We ran r2SCAN+SOC on a neutral Ta-on-W antisite in TaWC in P3m1 (27-atom cell) and found that its average DOS within approximately ±0.4 eV of the Fermi level is 0.337 states/eV per atom.

We ran r2SCAN on the neutral N self-interstitial ($\mathrm{N_{i}}$) in orthorhombic Zr$_4$CN$_3$ in Pmmm (simulation box of 32 atoms) and found that its average DOS within approximately ±0.4 eV of the Fermi level is 0.265 states/eV per atom.

We ran LAK on hexagonal ZrTiNb in P$\bar{6}$m2 and found that its average DOS within approximately ±0.4 eV of the Fermi level is 1.208 states/eV per atom.

When a substitutional Ag atom (AgOs) in hcp osmium (6.25% Ag-doped, under +1.5% (0001) epitaxial strain) is calculated with PBEsol, the average DOS within approximately ±0.4 eV of the Fermi level is 0.728 states/eV per atom.

We ran PBEsol on Si2CGe in R3m and found that its average DOS within approximately ±0.4 eV of the Fermi level is 0.142 states/eV per atom.

When Zn substituting for As (8-fold site) in YCuAs2 in P4/nmm (1 in 16) is calculated with PBEsol, the average DOS within approximately ±0.4 eV of the Fermi level is 0.219 states/eV per atom.

When W substituting for Mo in MoAl5 in R-3c (25% W) is calculated with SCAN, the average DOS within approximately ±0.4 eV of the Fermi level is 0.249 states/eV per atom.

We ran PBEsol on Ni3RuSi8 in Pm-3m (remark: doubtful) and found that its average DOS within approximately ±0.4 eV of the Fermi level is 0.237 states/eV per atom.

We ran PBE on the neutral Nb vacancy (VNb) (site 1 of 2) in trigonal TiNb$_2$Mo$_2$N$_5$ in P3m1 (simulation box of 40 atoms) and found that its average DOS within approximately ±0.4 eV of the Fermi level is 0.395 states/eV per atom.

When neutral Ta on the Hf site (TaHf) in tetragonal HfTaNbC$_3$ in I4mm (simulation box of 30 atoms) is calculated with r2SCAN, the average DOS within approximately ±0.4 eV of the Fermi level is 0.306 states/eV per atom.

We ran r2SCAN+rVV10 on cubic ordered Nb$_3$Al$_{0.5}$Ga$_{0.5}$ in Pm$\bar{3}$ and found that its average DOS within approximately ±0.4 eV of the Fermi level is 1.166 states/eV per atom.

When orthorhombic LiAuAsCl in Pmmn is calculated with r2SCAN, the average DOS within approximately ±0.4 eV of the Fermi level is 0.192 states/eV per atom.